Computed values

F-containing a-HfO$_{2}$ with 3.3 HF/nm² adsorbed (rearranged structure), reaction HF(g) → HF(surface, split or whole), 1.20 nm² cell / HSE06//r2SCAN+rVV10 (remark: not checked against measurements; a rebuilt layer, which a real surface needn't reach; one patch of a glass that a learned potential made) / average reaction energy from zero to this coverage -1.15 eV / avg. reaction energy, initial coverage 1.7 nm⁻², final coverage as stated -1.23 eV